Computed values

Within transition-state theory on rev-vdW-DF2//r2SCAN+rVV10, the reaction C4H12NOSi* + H* → C4H13NOSi at a full inhibitor layer of bis(dimethylamino)dimethylsilane (bound by SiMe2(NMe2)2 + H* → SiC4H12N* + C2H7N; 2.0 per nm²) on β-Si3N4(0001) with 6.0 × 10¹⁴ cm⁻² OH and 6.0 × 10¹⁴ cm⁻² NH (supercell area of 1.50 nm²) (remark: r2SCAN+rVV10 missed its lab check on layers' densities and losses; the products lie above the transition state; the slab has a lower form) is found to have a forward Arrhenius activation energy at 250 °C of 2.46 eV and a log10 of the forward reaction rate constant in s⁻¹, T = 250 °C of -12.5.
Within transition-state theory on optB88-vdW//r2SCAN+rVV10, the reaction PC4H11O3* → PC4H10O2* + HO* at a full inhibitor layer of butylphosphonic acid (bound by BuPO3H2 → PC4H10O3* + ½ H2; 5.4 per nm²) on clean (110) surface of tungsten (supercell area of 1.48 nm²) (remark: r2SCAN+rVV10 missed its lab check on layers' densities and losses; an unconfirmed saddle; other bonds change too; the initial surface has a lower form; with estimated vibrations) is found to have a forward Arrhenius activation energy at 250 °C of 0.67 eV, a log10 of the forward reaction rate constant in s⁻¹, T = 250 °C of 7.3 and a lg(r_f / s⁻¹) per site, reverse reaction excluded, T = 250 °C of 7.3.
The reaction C6H15OSi* + H* → C6H16OSi at a full inhibitor layer of (tert-butyl)(dimethylamino)dimethylsilane (bound by SiMe2(tBu)(NMe2) + H* → SiC6H15* + C2H7N; 2.1 per nm²) on amorphous SiO2 with 4.1 OH per nm² (1.45 nm² cell) was studied in transition-state theory on optB88-vdW//r2SCAN+rVV10 (remark: r2SCAN+rVV10 missed its lab check on layers' densities and losses; one patch of a glass that a learned potential made; the products lie above the transition state; the slab has a lower form), where its forward Arrhenius activation energy at 250 °C equals 1.23 eV and its log10 of the forward reaction rate constant in s⁻¹, T = 250 °C equals 1.0.
The reaction triazole* → triazole at a full inhibitor layer of 1,2,4-triazole (bound by triazole + OH* → C2H2N3* + H2O; 2.7 per nm²) on amorphous Al2O3 surface with an OH density of 7.2 nm⁻² (supercell area of 1.11 nm²) was studied in transition-state theory on r2SCAN+rVV10 (remark: this method missed its lab check on layers' densities and losses; one patch of a glass that a learned potential made; the saddle may be that of another motion; the slab has a lower form), where its forward Arrhenius activation energy at 250 °C equals 0.82 eV, its log10 of the forward pre-exponential factor (in s⁻¹) at 250 °C equals 13.7, its log10 of the forward reaction rate constant in s⁻¹, T = 250 °C equals 5.8 and its log10 of the backward rate constant (s⁻¹) at 250 °C equals 10.6.
Within transition-state theory on r2SCAN+rVV10, the reaction C4H9S* → C4H8 + SH* at a full inhibitor layer of butanethiol (bound by BuSH → C4H9S* + ½ H2; 6.1 per nm²) on clean (111) surface of copper (supercell area of 1.48 nm²) (remark: this method missed its lab check on layers' densities and losses; a higher saddle may lie on the way; its electronic state is in doubt; with estimated vibrations) is found to have a forward Arrhenius activation energy at 250 °C of 1.98 eV, a log10 of the forward pre-exponential factor (in s⁻¹) at 250 °C of 13.0 and a log10 of the forward reaction rate constant in s⁻¹, T = 250 °C of -6.1.
Within transition-state theory on r2SCAN+rVV10, the reaction C5H9O2* + H* → tBuCOOH at a full inhibitor layer of pivalic acid (bound by tBuCOOH + OH* → C5H9O2* + H2O; 3.3 per nm²) on amorphous HfO2 surface with an OH density of 6.7 nm⁻² (supercell area of 1.19 nm²) (remark: this method missed its lab check on layers' densities and losses; from a constrained structure, not a true saddle; one patch of a glass that a learned potential made; with estimated vibrations) is found to have a forward Arrhenius activation energy at 250 °C of 0.91 eV, a log10 of the forward pre-exponential factor (in s⁻¹) at 250 °C of 13.5 and a log10 of the forward reaction rate constant in s⁻¹, T = 250 °C of 4.7.